Computed values

Neutral antisite Mg on the Ca sublattice in LaMg$_{2}$Ca in Fm$\bar{3}$m (32-atom supercell) was studied in r²SCAN+SOC, where its density of states within about 0.4 eV of the Fermi level equals 0.787 states/eV per atom.

Substitutional Cu on the Ru site in RuCrTa$_{2}$ in Fm$\bar{3}$m (on 1 of 8 sublattice sites) was studied in r²SCAN+rVV10, where its density of states within about 0.4 eV of the Fermi level equals 0.379 states/eV per atom.

Zn substituting for Mg in Ba2MgPtO6 in Fm-3m (1 in 4) was studied in r²SCAN+SOC, where its density of states within about 0.4 eV of the Fermi level equals 0.553 states/eV per atom.

SnRhZr in P$\bar{6}$2c was studied in r2SCAN, where its density of states within about 0.4 eV of the Fermi level equals 0.360 states/eV per atom.

Within PBEsol, Cs2GeCl5I in I4mm is found to have a mean electron mass of 0.46 m_e.

Within r2SCAN, PtZrGe in P6$_{3}$mc is found to have a lattice constant a of 4.298 Å, a lattice constant c of 6.747 Å, a density of 11.04 g/cm³, a mean distance to the nearest neighbour of 2.628 Å and a shortest distance between two atoms of 2.578 Å.

AgAl5 in P-3m1 was studied in EAM (force field), where its elastic constant C44 equals 25.51 GPa, its Poisson's ratio (Hill average) equals 0.357, its longitudinal speed of sound in a polycrystal equals 5.542 km/s, its transverse speed of sound in a polycrystal equals 2.616 km/s and its elastic Debye temperature equals 343.4 K.

Nb3V3C4 in Amm2 was studied in PBEsol, where its density of states within about 0.4 eV of the Fermi level equals 0.522 states/eV per atom, its shear modulus (Hill average) equals 141.9 GPa, its Young's modulus (Hill average) equals 363.7 GPa, its highest zone-centre vibration of the computed cell equals 621.0 cm⁻¹, its energy of mixing from Nb3C2 and V3C2 in the P4/mbm structure equals 149.8 meV/atom and its Poisson's ratio (Hill average) equals 0.281.

Within PBEsol, SnPb$_{2}$Mg$_{2}$S$_{5}$ (11$\bar{2}$0) in R3m (3.9 Å thick layer) is found to have a surface energy of 0.26 J/m2.

A 2D sheet of ScSb$_{3}$Se$_{4}$Te$_{2}$ in Cm (1 ML) was studied in rev-vdW-DF2 (remark: doubtful), where its electron affinity equals 4.97 eV.

Within r²SCAN+SOC, Sc3SiC in Pm-3m is found to have a density of states within about 0.4 eV of the Fermi level of 0.423 states/eV per atom.

The (001) surface of Ta2W in I4/mmm (9.8 Å film) was studied in WC, where its density of states within about 0.2 eV of the Fermi level equals 0.831 states/eV per atom.

Within HSEsol, the neutral Ti self-interstitial in TiZr$_{2}$NaF$_{11}$ in C2/m (30-atom supercell) (remark: doubtful: a hybrid seldom loses a moment, so this one has probably kept a false state from its start) is found to have a theoretical widest gap near the Fermi level of 4.952 eV, a theoretical gap between filled and empty levels of 0.725 eV, a net spin moment of the cell of 0.000 μB and a largest spin moment on one atom of 1.673 μB.

A neutral B-on-Rh antisite in MgRh3B in Pm-3m (35-atom cell) was studied in r2SCAN, where its mean outward shift of the defect site's first shell of neighbours equals -1.103 Å and its largest shift of a host atom equals 1.162 Å.

Within AM05, a neutral Sn monovacancy in PtSnGe in F$\bar{4}$3m (pure-element reservoirs, 24-atom supercell) (remark: doubtful: it includes the strain energy of another functional's geometry) is found to have a defect formation energy of 1.46 eV.

Within r2SCAN, Pt$_{7}$Cr in P$\bar{1}$ is found to have a density of states within about 0.4 eV of the Fermi level of 1.163 states/eV per atom, a spin polarisation near the Fermi level of 30.06 % and a largest spin moment on one atom of 2.994 μB.

Sn$_{2}$In$_{3}$RhSc$_{3}$ (10$\bar{1}$0) in P$\bar{6}$2m (6.3 Å thick layer) was studied in PBEsol+DMFT, where its largest lasting moment of a d shell in the paramagnet equals 0.041 μB, its largest instantaneous moment of a d shell equals 1.179 μB and its mass enhancement of the quasiparticles equals 1.010.

Within r²SCAN+rVV10, substitutional Pb on the Li site in lithium yttrium double tungstate (LiYW$_{2}$O$_{8}$) in P2/c (on 1 of 4 sublattice sites) is found to have a theoretical widest gap near the Fermi level of 2.652 eV and a theoretical gap between filled and empty levels of 0.000 eV.

Within PBEsol, BiY$_{4}$Te$_{3}$ in Cmmm is found to have a volume of 28.7 Å³/atom.

Within revTPSS, K$_{2}$SiAsP in Ima2 is found to have an energy of formation of -0.52 eV/atom.

Co$_{3}$RuSi$_{8}$ in Fmmm was studied in HISS+SOC, where its density of states within about 0.4 eV of the Fermi level equals 0.302 states/eV per atom.

Within HSE06, BaSrCa2Cu2N2 in Amm2 is found to have a theoretical band gap of 0.00 eV.

The (010) surface of Pt5In2 in Cccm (12.2 Å film) was studied in HSE06, where its work function equals 4.77 eV.

Within r2SCAN, TiCu3Ni2 in R3m is found to have a transverse speed of sound in a polycrystal of 2.995 km/s and an elastic Debye temperature of 436.2 K.